## NEt3 adsorbed on W(110), with half a layer of O in threefold hollows (2×1), coverage 0.88 per nm², intact
r²SCAN+rVV10 results
min. d(H–W), adsorbate H to surface W: 2.24 Å
largest C-H bond length change, adsorbed minus free molecule: 0.061 Å
largest C-N bond length change, adsorbed minus free molecule: -0.040 Å